DFT results

- orthorhombic NbCaO3: r²SCAN bulk modulus 179 GPa
- YGd3O6 (Ia-3): r²SCAN bulk modulus 143 GPa